Calculated properties

According to r2SCAN, MoTbO4Br (P-1) has a heat of formation of -2.65 eV/atom.
At the r2SCAN level, MnLaGe3 (P6_3/mmc) shows a heat of formation of -0.51 eV/atom.
At the r2SCAN level, NiSr2Si (Amm2) shows a heat of formation of -0.33 eV/atom.
According to r²SCAN+rVV10, TaCoSe2 (P2_1/c) has a heat of formation of -0.57 eV/atom.
At the r2SCAN level, Rb3RuO5 (P3121) shows a heat of formation of -1.41 eV/atom.
At the r2SCAN level, BaPd5 (P6/mmm) shows a heat of formation of -0.36 eV/atom.
According to r2SCAN, LaZnSn (P-6m2) has a heat of formation of -0.72 eV/atom.
At the r²SCAN+U level, MnPtSnO6 (P42nm) shows a heat of formation of -1.47 eV/atom.
At the r²SCAN+U level, PuO2Cl2 (Pnma) shows a heat of formation of -2.14 eV/atom.
According to r2SCAN, ZnAu6Mn2 (P4_2/mnm) has a heat of formation of -0.25 eV/atom.
At the r2SCAN level, Pd4La2SrAs4 (Pmmm) shows a heat of formation of -1.13 eV/atom.
According to r²SCAN+rVV10, Sr9As4S15 (R3m) has a heat of formation of -1.68 eV/atom.
According to r2SCAN, Pd9Cr2Sb (P4/mmm) has a heat of formation of -0.23 eV/atom.
According to r²SCAN+rVV10, Ba4Se3S (Pmmm) has a heat of formation of -2.40 eV/atom.
According to r2SCAN, NbGa3Ra3Si2O14 (P321) has a heat of formation of -2.83 eV/atom.
According to r²SCAN+U, PuTl2Br2Cl4 (C2/m) has a heat of formation of -1.59 eV/atom.